DFT results

Crystal & Space group & Theory & Result & experimental value \\
\hline
InSbO3 & No. 160 & PBEsol & Debye characteristic temperature from elastic data 269.7 K & - \\
BaPt2In & R-3m & optB88-vdW & density of electronic states g(E) within roughly 0.2 eV on either side of the Fermi level 0.415 states/eV per atom; Fermi-surface average of vF 5.641 10⁵ m/s & - \\
CsPH2 & No. 44 & PBEsol & electron effective mass m* 0.63 m₀ & - \\
zinc-blende cadmium sulfide & No. 216 & SCAN+rVV10 & calculated band gap 1.47 eV & band gap = 2.42 eV (sphalerite, 298 K) \\